Task: estimate the DFT-r2SCAN result for an In atom (with a share of the trapped electrons; neighbours O at 2.15, 2.22, 2.23 and 2.39 Å; nearest metal Zn at 2.69 Å; 3.71 Å from the defect) at an O vacancy (charge 0; the missing O was bonded to 3 In and 1 Zn; nearest metals In at 2.2 Å, In at 2.3 Å, Zn at 2.4 Å, Zn at 3.2 Å and Zn at 3.2 Å) in amorphous In-Ga-Zn-O (In:Ga:Zn = 2:1:3) (remark: not checked against measurements; a learned potential made the glass; it may ionize in a larger cell; includes a lasting rearrangement of the glass; with the core hole its sign may differ).
Answer: initial-state chemical shift of the In 1s binding energy from its mean in the defect-free film 0.15 eV and defect-induced initial-state shift in the In 1s binding energy of the same atom 0.05 eV

Task: estimate the HISS result for an antimony atom occupying a hafnium lattice site (Sb$_\text{Hf}$) in zircon-type hafnium silicate (overall spin moment 1 μB when the defect charge is 0, 0 μB when it is -1) (remark: one charge is never the lowest (negative U); such values missed their lab check).
Answer: Franck–Condon shift d$_{FC}$ in charge state 0, from the geometry of charge state -1 1.25 eV, Huang–Rhys factor on the q = 0 potential energy surface, starting from the q = -1 structure 22, effective phonon energy ħΩ in charge state 0, along the 0/-1 configuration coordinate 50 meV, Franck–Condon shift d$_{FC}$ in charge state -1, from the geometry of charge state 0 1.36 eV, Huang–Rhys factor on the q = -1 potential energy surface, starting from the q = 0 structure 24 and effective phonon energy ħΩ in charge state -1, along the 0/-1 configuration coordinate 50 meV